Computed values

With r2SCAN-D4/SMD//B3LYP-D4, we obtain for the aqueous reaction HCl + Al(OH)2(OAlF2(H2O))(H2O) → AlF2Cl(H2O) + Al(OH)3(H2O) (undissociated molecules at 1 mol/L in pure water, no explicit solvent) (remark: checked against only a few measurements) a ΔrG(25 °C) of 10.9 kJ mol⁻¹.
Calculations on t-HfO2 (space group P42/nmc) with 12.5% W on the cation sublattice and 6.25% compensating cation vacancies per cation site (0 GPa, Hf26W4O64 quasirandom supercell, single configuration) with r2SCAN+rVV10 (remark: not checked against measurements; the tetragonal cell is distorted, and is tetragonal only on average) yield a mean electronic dielectric constant of 4.89.